Simulation summary

DFT (r2SCAN) gives ordered Ca-for-Al substitution (1 per 8 Al sites) in AlN [P63mc] (wurtzite structure, neutral Al7CaN8 cell of symmetry Cm, in shear on (10-10) along [-12-10], other stresses relaxed) (remark: the cell distorts with no load, and only one orientation of that was followed) a strain normal to the shear plane at 1.4% shear strain of 0.0 %, a strain normal to the shear plane at 3.5% shear strain of 0.1 %, a strain normal to the shear plane at 7% shear strain of 0.6 %, a strain normal to the shear plane at 10.5% shear strain of 1.2 %, a strain normal to the shear plane at 14% shear strain of 1.9 % and a strain normal to the shear plane at 17.5% shear strain of 2.6 %. HSE06 on r²SCAN geometries gives an In atom (bonded to 5 O at 2.04 to 2.38 Å) in amorphous In-Ga-Zn-O (In:Ga:Zn = 5:1:3) (no defects, quench #2) (remark: such values missed their lab check, which had only other elements; a learned potential made the glass) a nuclear quadrupole interaction constant C_Q(¹¹⁵In) of -405 MHz. optB88-vdW//r²SCAN+rVV10 gives methanethiol adsorbed on bare (110) face of tungsten (1.13 nm² periodic slab model) (remark: not checked against measurements) a ΔE_ads for the molecularly adsorbed state (negative = stable) of -1.55 eV. B2GP-PLYP-D3(BJ)//ωB97X-D3(BJ) predicts that the gas-phase dissociative ionization e⁻ + GaCl2(Me-amd) → GaCl(Me-amd) + Cl⁺ + 2 e⁻ (Me-amd: N,N'-dimethylacetamidinato) (remark: not checked against measurements) has a thermochemical reaction threshold ΔE(0 K) of 17.41 eV.